With r2SCAN+U, we obtain for Mg3V4P6O24 [P-1] a single-crystal elastic constant C45 of -3.1 GPa, a single-crystal elastic constant C46 of -2.0 GPa and a single-crystal elastic constant C56 of 5.0 GPa.
Calculations on Cs2RbCd2Cl7 [I4/mmm] with r2SCAN+rVV10 yield a conduction-band density-of-states effective mass of 0.54 m₀, a conduction band effective density of states N_c at 300 K of 1e+19 cm^-3, an energy difference between the first and second conduction bands of 1.16 eV, a hole effective mass m_h* of 2.0 m₀, a m_dh* of 11 m₀ and a N_v at 300 K of 9e+20 cm^-3.
With r2SCAN + SOC, we obtain for Cs2SiSeS2 [C2/m] a spin splitting ΔE_VB of 0.00 meV, a valence-band spin-splitting constant of 0.00 eV Å, a spin splitting of the conduction band of 0.00 meV and a k-linear conduction-band spin-splitting coefficient of 0.00 eV Å.
Calculations on Ga2ZnFeSr [P4/mmm] with r2SCAN yield a reflectance (λ = 450 nm) of 51 %, a reflectance (λ = 550 nm) of 52 %, a reflectance (λ = 633 nm) of 55 % and a reflectance (λ = 650 nm) of 54 %.